gallium aluminum selenide (GaAlSe₃) [Cc] by PBE → mean nearest-neighbour (NN) distance of selenium for a coordination number of 2 2.432 Å
Sn₄TeSeS₆ [C2], periodic 2/2 multilayer by r²SCAN → mean nearest-neighbour (NN) distance of selenium for a coordination number of 2 2.534 Å, mean nearest-neighbour (NN) distance of tellurium for a coordination number of 2 2.741 Å